Calculated properties

When C16H10 (P21/c) is calculated with r²SCAN+SOC, the valence spin splitting is 0.00 meV, the valence spin splitting coefficient α is 0.00 eV Å, the conduction spin splitting is 0.00 meV and the conduction spin splitting coefficient α is 0.00 eV Å.

We ran r2SCAN meta-GGA on PdLaAs (P63/mmc) and found that its states at the Fermi level is 0.11 per eV per atom.